{"compound": "Nb5CoRu5Pt", "space_group": "Imm2", "method": "HISS", "remark": "doubtful: it includes the strain energy of another functional's geometry", "mixing energy relative to Nb5Ru6Pt and Nb5Co6Pt in the Immm structure [meV atom⁻¹]": -10.68}